Calculated properties

Task: estimate the HSE06 result for C on O's site next to Mg on Zr's site in monoclinic ZrO2 (P21/c) (in its lowest form at each charge) (remark: the supercell may bias an open shell's anisotropy; its two charges lie on unlike sites or axes; not checked against measurements).
Answer: (+2/0) charge transition level above the VBM at -1.5% hydrostatic volume change 3.602 eV, (+2/0) charge transition level above the VBM at +1.5% hydrostatic volume change 3.615 eV, Fermi level above EV at which the stable charge state changes between +2 and 0, with -2% biaxial strain in the (001) plane 3.636 eV, Fermi level above EV at which the stable charge state changes between +2 and 0, with +2% biaxial strain in the (001) plane 3.622 eV, Fermi level above EV at which the stable charge state changes between +2 and 0, at -1% strain under uniaxial stress along [100] 3.628 eV and Fermi level above EV at which the stable charge state changes between +2 and 0, at +1% strain under uniaxial stress along [100] 3.568 eV

Q: What does r²SCAN+rVV10 give for the etch step (*N)2(*NH)SiF + HF(g) + HF(g) → (*N)(*NH)SiF2 + *NH + HF(g) (HF breaking the Si-N back bond (to *N), with a second HF as the proton's relay) on F/NH-terminated β-Si3N4(0001) (6.0 F/nm², 6.0 NH/nm²) (1.50 nm² cell) (remark: not checked against measurements; a better way to the gas may need less; the product has a lower form)?
A: The desorption energy E_des of the volatile product is 0.35 eV.

Task: estimate the r²SCAN on HSE06 geometries result for a complex of strontium on the hafnium site and the lithium interstitial in monoclinic hafnia (charge 0, spin 1/2, about C1 symmetry, nucleus: O with 1 O at 2.11 Å and 4 Hf at 2.17 to 2.70 Å, with the most spin) (remark: this charge is never the stable one).
Answer: ¹⁷O quadrupole coupling constant -7.82 MHz and N↑ − N↓ in the atom's Voronoi cell 0.517 electrons

Task: estimate the harmonic transition-state theory on rev-vdW-DF2 result for the decomposition of SiH3CH3* to SiH2CH3* + H* over Ni/Si-terminated NiSi(111) in the presence of preadsorbed atomic chlorine (6.9 atoms/nm²) (1.16 nm² cell) (remark: this method missed its lab check on clean surfaces' barriers; the saddle has no imaginary mode on a rigid slab; the surface itself rearranges).
Answer: lg(k_fwd/s⁻¹) at 200 °C 8.8, lg(k_fwd/s⁻¹) at 300 °C 9.3 and lg(k_fwd/s⁻¹) at 400 °C 9.7

Task: estimate the PBEsol on r²SCAN geometries result for the silicon interstitial in cubic niobium monocarbide (Fm-3m) (remark: not checked against measurements; the ideal crystal is unstable in this method).
Answer: dissolution energy of Si, referenced to bulk Si 6.05 eV

Q: What does HSE06 on r²SCAN geometries give for cubic BN (F-43m) doped with Se on 6.25% of the N sites (5.3×10²¹ cm⁻³) (periodic array of neutral dopants, at the undoped r2SCAN lattice, no spin-orbit coupling) (remark: not checked against measurements)?
A: The energy shift of the top of the valence band on doping, with the cores of the host atoms lined up is 0.337 eV, the spectral weight retained by the valence band edge is 81 %, the Se character at the top of the valence band is 16 %, the doping-induced conduction band edge shift (aligned at the host cores) is -0.545 eV, the retained spectral weight at the conduction band minimum (CBM) is 97 % and the proportion of the CBM wavefunction residing on Se is 10 %.

Task: estimate the r²SCAN on HSE06 geometries result for nickel on the aluminum site in wurtzite aluminum nitride (charge -2, spin 1/2, about Cs symmetry, nucleus: N with 3 Al at 1.82 Å and 1 Ni at 2.06 Å, 2.06 Å from the atom with the most spin).
Answer: ¹⁴N quadrupole coupling constant e²qQ/h 0.58 MHz and N↑ − N↓ in the atom's Voronoi cell 0.024 electrons

Q: What does LAK on r²SCAN geometries give for an O atom (bonded to 3 In and 1 Ga at 1.91 to 2.46 Å) in amorphous In-Ga-Zn oxide (In:Ga:Zn = 3:1:1) (defect-free, quenched sample 5) (remark: such values missed their lab check; a learned potential made the glass)?
A: The ¹⁷O quadrupolar coupling constant C_Q is 3.47 MHz.

Q: What does r2SCAN give for substoichiometric polar Pca2_1 Hf0.5Zr0.5O2 with uncompensated oxygen vacancies occupying 1.56% of the O sublattice ((001) film at +2% biaxial strain, one quasi-random Hf16Zr16O63 cell, uniform polarization reversal with the polar and spacer layers swapping roles) (remark: not checked against measurements)?
A: The energy barrier to polarisation reversal, ΔEb is 21.1 meV per formula unit, the E_reversed − E_initial (dopants fixed in place) is 9.6 meV per formula unit and the Ps = ΔP/2 along the c axis is 43.6 μC/cm2.

Q: What does RPBE//r²SCAN+rVV10 give for the reaction Ga(PMe3)* + PMe3(g) → Ga(PMe3)2* at the added Ga atom (originally bonded to 6 F) on GaF3(01-12) with one added GaF3 unit (2.01 nm² cell) (remark: not checked against measurements; a state may be metastable)?
A: The reaction energy of ligand uptake is -0.60 eV.

Q: What does r²SCAN + harmonic transition-state theory give for fluorine diffusing interstitially in hexagonal titanium diboride (P6/mmm) (in the slowest direction, along [001]) (remark: not checked against measurements; most of the impurity would be trapped at vacancies, so a measured diffusivity would be lower)?
A: The log10 of the diffusion coefficient in m²/s at 100 °C is -37.5, the log10 of the diffusion coefficient in m²/s at 400 °C is -23.3, the log10 of the diffusion coefficient in m²/s at 800 °C is -16.7, the diffusion activation energy Q (from the slope of the Arrhenius plot at 400 °C) is 2.35 eV and the common logarithm of the diffusion frequency factor D₀ in m²/s at 400 °C is -5.7.

Q: What does r2SCAN give for an O atom (bonded to 1 In and 3 Zn; 3.50 Å from the defect) at an O vacancy holding two H (charge +2; as one H on metal and a hydroxyl; the missing O was bonded to 1 In and 3 Zn; nearest metals In at 1.9 Å, Zn at 2.2 Å, Zn at 2.2 Å, Zn at 2.3 Å and In at 3.3 Å) in amorphous indium zinc oxide with an atomic In:Zn ratio of 1:3 (remark: such values missed their lab check; a learned potential made the glass)?
A: The ¹⁷O quadrupolar coupling constant C_Q is 2.10 MHz and the quadrupolar asymmetry parameter ηQ is 0.72.